Simulation summary

1. RuSi$_{2}$ (I4/mmm, No. 139): SCAN (remark: doubtful: it includes the strain energy of another functional's geometry) heat of formation -0.18 eV per atom [observed: RuSi2 (phase not stated): formation enthalpy -16 kcal/mol (298 K)]
2. ordered NbAs$_{0.5}$P$_{0.5}$ (Imm2, No. 44), (001) in-plane biaxial strain of -2.25%: PET-OMAD-S (machine-learned potential) volume per atom 16.1 Å³/atom
3. W2SSe2Te (P3m1), P3m1 order with 22% unlike pairs: r2SCAN+D3(BJ) unit-cell parameter a 3.319 angstrom, lattice parameter c 13.20 angstrom, calculated density 9.039 g cm⁻³, mean nearest-neighbor separation 2.526 angstrom
4. GeSi$_{2}$C$_{2}$ (Imm2, No. 44): SevenNet-l3i5 (machine-learned potential) (remark: doubtful: it includes the strain energy of another functional's geometry) heat of formation 0.54 eV per atom
5. ZrTi$_{2}$S$_{6}$, ultrathin sheet: DFT-PBEsol ionization energy 5.90 eV
6. Hf$_{2}$WTiO$_{8}$ (Cmmm, No. 65): DFT-PBEsol calculated VBM–CBM gap 0.00 eV
7. ordered Sn$_{0.5}$Ge$_{0.5}$Se (Pmn2$_{1}$, No. 31), cell parameters taken from SnGeS$_{2}$: DFT-HSE06 calculated VBM–CBM gap 0.50 eV
8. CsPt$_{2}$Se$_{3}$ (R$\bar{3}$m, No. 166), ε$_{biax}$ = +1% in the (0001) plane, all other strains zero: DFT-PBE calculated VBM–CBM gap 0.98 eV
9. Au$_{3}$Pd$_{2}$Cu$_{2}$Al$_{2}$ (P3m1, No. 156), +1.5% uniaxial strain parallel to [0001]: DFT-PBEsol unit-cell parameter a 4.309 angstrom, lattice parameter c 8.349 angstrom, calculated density 12.18 g cm⁻³, mean nearest-neighbor separation 2.587 angstrom, d$_{min}$(Au–first shell) 2.561 angstrom, average transverse strain -0.452 %
10. Y$_{3}$Ni$_{6}$Si$_{2}$ (Im$\bar{3}$m, No. 229): DFT-PBE calculated VBM–CBM gap 0.00 eV
11. ordered Ge$_{0.5}$Si$_{0.5}$O$_{2}$ (P2$_{1}$/c, No. 14), (010) in-plane biaxial strain of -1.2%: DFT-PBE m$_{h}$* (harmonic average over directions) 1.370 mₑ, strain energy E$_{s}$ 3.743 meV/atom, direction-averaged in-plane stress σ$_{ip}$ (positive for tension) -5.554 GPa
12. Pt2Si3C3Sn2 (P3m1), on the lattice of Ge2Si3C3Sn2: DFT-r2SCAN DOS within ~0.2 eV of E$_{F}$ 0.330 states/eV per atom
13. NbWTe3S, free-standing 2D crystal: DFT-PBEsol work function 5.00 eV
14. NaP (P4/mmm, No. 123): PBEsol+SOC DOS within ~0.2 eV of E$_{F}$ 0.267 states/eV per atom, mean Fermi speed 10.92 10⁵ m/s
15. ordered Sb$_{2}$Se$_{1.5}$Te$_{1.5}$ (P$\bar{1}$, No. 2), (001) in-plane biaxial strain of +1%: r2SCAN+D3(BJ) unit-cell parameter a 4.197 angstrom, b 7.196 angstrom, lattice parameter c 10.21 angstrom, calculated density 6.085 g cm⁻³, mean nearest-neighbor separation 2.878 angstrom, d$_{min}$(Se–first shell) 2.766 angstrom
16. AlB$_{5}$As$_{6}$ (Amm2, No. 38): GFN1-xTB (tight binding) volume per atom 17.4 Å³/atom
17. HfZr3Se8 (P-43m): PBE0@PBE calculated direct band gap 2.243 eV
18. Mg$_{2}$ZnO$_{3}$ (I4/mmm, No. 139), +0.8% uniaxial strain parallel to [100]: SevenNet-0 (machine-learned potential) (remark: without LO-TO splitting) top zone-centre optical mode 552 cm-1
19. CaAl2ZrO6 (R32): DFT-PBEsol (remark: doubtful: it includes the strain energy of another functional's geometry) heat of formation -3.25 eV per atom
20. ordered Sn$_{0.5}$Si$_{0.5}$O$_{2}$ (I$\bar{4}$, No. 82): HSE06@PBE calculated VBM–CBM gap 5.08 eV
21. Ti$_{3}$VO$_{6}$ (R3, No. 146): rev-vdW-DF2 calculated VBM–CBM gap 0.00 eV
22. CaPbZr2O6 (P4/mmm): DFT-PBEsol volume per atom 14.0 Å³/atom
23. ordered Ba$_{0.75}$Sr$_{0.25}$O (Pm$\bar{3}$m, No. 221): DFT-PBE calculated direct band gap 2.194 eV
24. BiTaP$_{2}$Cl$_{2}$ (P$\bar{6}$m2, No. 187): r2SCAN+D3(BJ) DOS within ~0.2 eV of E$_{F}$ 0.533 states/eV per atom
25. rock-salt HfC (Fm$\bar{3}$m, No. 225), ε$_{biax}$ = -2.4% in the (001) plane, all other strains zero: PET-OMat-S (machine-learned potential) strain energy E$_{s}$ 28.68 meV/atom, direction-averaged in-plane stress σ$_{ip}$ (positive for tension) -16.45 GPa
26. SnGe$_{2}$Si$_{3}$N$_{8}$ (C2, No. 5): DFT-r2SCAN calculated direct band gap 2.999 eV
27. YAg$_{3}$B (Pm$\bar{3}$m, No. 221), cell parameters taken from YRh$_{3}$B: DFT-PBEsol Hill-averaged Poisson ratio 0.384, longitudinal acoustic velocity (polycrystalline average) 5.925 km/s, polycrystalline shear wave velocity 2.572 km/s, Debye characteristic temperature from elastic data 356.4 K
28. Mg$_{2}$SnSiN$_{4}$ (I$\bar{4}$, No. 82), (100) in-plane biaxial strain of +3%: MACE-MPA-0+D3(BJ) (machine-learned potential) volume per atom 12.5 Å³/atom
29. TlBiS$_{2}$ (R$\bar{3}$m, No. 166), -1.2% uniaxial strain parallel to [11$\bar{2}$0]: DFT (LDA) strain energy E$_{s}$ 0.673 meV/atom, tension-positive uniaxial stress -0.705 GPa
30. Pb$_{6}$S$_{5}$Se (C2/m, No. 12), pressurized to 4 GPa: TPSS volume per atom 25.5 Å³/atom
31. ordered NiGe$_{0.125}$Si$_{0.875}$ (Cm, No. 8): BLYP DOS within ~0.4 eV of E$_{F}$ 0.287 states/eV per atom
32. CdZnGeO$_{4}$ (Imma, No. 74): DFT-PBEsol (remark: doubtful) m$_{h}$* (harmonic average over directions) 1.449 mₑ